Simulation summary

## low-density amorphous InGaZnO4 (4.75 g/cm³), Zn atom (neighbours O at 1.86, 1.88 and 1.91 Å; nearest metal Ga at 3.06 Å; 4.64 Å from the defect) at an O vacancy holding two H (charge +1; as H2; the missing O was bonded to 1 Ga and 2 Zn; nearest metals Ga at 1.8 Å, Zn at 2.6 Å, Zn at 2.8 Å, In at 3.1 Å and Ga at 3.7 Å)
HSE06 on r2SCAN geometries results
remark: not checked against measurements; a learned potential made the glass; the structure isn't a minimum in HSE06; the isotropic part lacks core polarization; this form is never the stable one in HSE06
isotropic ⁶⁷Zn hyperfine coupling: 17.2 MHz
principal ⁶⁷Zn hyperfine value (smallest in size): 16.4 MHz
principal ⁶⁷Zn hyperfine value (middle in size): 16.9 MHz
principal ⁶⁷Zn hyperfine value (largest in size): 18.2 MHz

## a-Ga-Zn-O (cation ratio Ga:Zn = 1:1), Zn atom (neighbours O at 1.99, 2.03, 2.05, 2.12 and 2.21 Å; nearest metal Ga at 2.97 Å; 4.72 Å from the defect) at an O vacancy (charge +1; the missing O was bonded to 2 Ga and 1 Zn; nearest metals Ga at 1.7 Å, Ga at 2.9 Å, Zn at 3.0 Å, Ga at 3.0 Å and Ga at 3.7 Å)
HSE06 on r2SCAN geometries results
remark: not checked against measurements; a learned potential made the glass; the isotropic part lacks core polarization; this form is never the stable one in HSE06
isotropic ⁶⁷Zn hyperfine coupling: 13.4 MHz
principal ⁶⁷Zn hyperfine value (smallest in size): 13.0 MHz
principal ⁶⁷Zn hyperfine value (middle in size): 13.2 MHz
principal ⁶⁷Zn hyperfine value (largest in size): 14.1 MHz

## a-Ga-Zn-O (cation ratio Ga:Zn = 1:5), Zn atom (neighbours O at 1.91, 2.01, 2.03 and 2.06 Å; nearest metal Zn at 2.74 Å; 5.19 Å from the defect) at an O vacancy (charge +1; the missing O was bonded to 4 Zn; nearest metals Zn at 1.6 Å, Zn at 2.1 Å, Zn at 2.7 Å, Zn at 2.7 Å and Ga at 3.2 Å)
HSE06 on r2SCAN geometries results
remark: not checked against measurements; a learned potential made the glass; the isotropic part lacks core polarization; this form is never the stable one in HSE06
isotropic ⁶⁷Zn hyperfine coupling: 9.1 MHz
principal ⁶⁷Zn hyperfine value (smallest in size): 8.5 MHz
principal ⁶⁷Zn hyperfine value (middle in size): 8.9 MHz
principal ⁶⁷Zn hyperfine value (largest in size): 9.8 MHz

## a-Ga-Zn-O (cation ratio Ga:Zn = 1:2), Zn atom (neighbours O at 1.89, 1.92, 2.10, 2.23 and 2.31 Å; nearest metal Ga at 2.78 Å; 6.88 Å from the defect) at an O vacancy holding one H (charge 0; as H on metal; the missing O was bonded to 2 Ga and 1 Zn; nearest metals Zn at 1.6 Å, Ga at 1.8 Å, Zn at 3.0 Å, Ga at 3.0 Å and Zn at 3.4 Å)
LAK on r2SCAN geometries results
remark: not checked against measurements; a learned potential made the glass; the isotropic part lacks core polarization; this form is never the stable one in HSE06
isotropic ⁶⁷Zn hyperfine coupling: -7.1 MHz
principal ⁶⁷Zn hyperfine value (smallest in size): -6.8 MHz
principal ⁶⁷Zn hyperfine value (middle in size): -7.1 MHz
principal ⁶⁷Zn hyperfine value (largest in size): -7.3 MHz

## In-Ga-Zn oxide (amorphous, 1:3:6 metal atomic ratio), Zn atom (neighbours O at 1.90, 1.92 and 1.96 Å; H at 1.89 Å; nearest metal Ga at 2.95 Å; 1.89 Å from the defect) at an O vacancy holding one H (charge 0; as H on metal; the missing O was bonded to 2 In, 1 Ga and 1 Zn; nearest metals In at 1.9 Å, Zn at 2.0 Å, Ga at 2.6 Å, In at 2.6 Å and Zn at 3.0 Å)
LAK on r2SCAN geometries results
remark: not checked against measurements; a learned potential made the glass; the isotropic part lacks core polarization; this form is never the stable one in HSE06
isotropic ⁶⁷Zn hyperfine coupling: 9.7 MHz
principal ⁶⁷Zn hyperfine value (smallest in size): 8.5 MHz
principal ⁶⁷Zn hyperfine value (middle in size): 9.1 MHz
principal ⁶⁷Zn hyperfine value (largest in size): 11.4 MHz